Computed values

Hf2S3Se (P3m1), neutral missing Se atom, 24-atom supercell / PBEsol (remark: doubtful) / total magnetic moment per cell 0.007 μB
manganese sulfide (R-3m), substitutional Sb impurity at the S site, 1/14 substitution / r²SCAN / total magnetic moment per cell 1 μB / largest local magnetic moment (spin contribution) 4.311 μB
K3ClI2 (P-3m1), substitutional Te impurity at the I site, 1/8 substitution / HSE06 / total magnetic moment per cell 1 μB / largest local magnetic moment (spin contribution) 0.477 μB
Cu2InGaO4 (P-3m1), neutral missing Cu atom, 32-atom supercell / PBE+D3(BJ) / total magnetic moment per cell 1 μB / largest local magnetic moment (spin contribution) 0.139 μB